DFT results

According to r2SCAN+rVV10, C$_{5}$H$_{5}$AgO$_{4}$ (C2/c) has a formation energy from the elements of -0.54 eV/atom.